Simulation summary

At the r2SCAN level, Ge substituting for O in LiLa2FeO6 in R-3 (1 in 24) (remark: not the ground state) shows a calculated energy separation between the highest filled and lowest empty states of 0.711 eV.
At the rMS-RPBEl level, an Ag atom occupying a Cu lattice site in Cu2ZnGeTe4 in I-42m, No. 121 (sublattice concentration 1/8) shows a calculated energy separation between the highest filled and lowest empty states of 0.000 eV.